Computed values

hybrid DFT (HSE06) predicts that a (110) slab of Al4Cu5 (space group I4/mmm, tetragonal) (22.2 Å thick film) has a computed band gap Eg of 0.00 eV.